Simulation summary

1. Bi2TiO5 (Cmc2_1): G₀W₀@r2SCAN, before the exciton theoretical G₀W₀ quasiparticle gap (excitonic effects neglected) 4.34 eV
2. ordered Mg0.5Hg0.25Zn0.25S (I-42m): G₀W₀@r2SCAN, before the exciton theoretical G₀W₀ quasiparticle gap (excitonic effects neglected) 3.30 eV
3. YAP (YAlO3): G₀W₀@r2SCAN, before the exciton theoretical G₀W₀ quasiparticle gap (excitonic effects neglected) 8.37 eV
4. P2Te2O9 (Cc): G₀W₀@r2SCAN, before the exciton theoretical G₀W₀ quasiparticle gap (excitonic effects neglected) 6.11 eV